With DFT-r2SCAN, we obtain for MnCo2Sn (space group P4/mmm, No. 123) a polycrystalline shear wave velocity of 3.126 km/s and a Debye temperature ΘD from the average sound velocity of 436.4 K.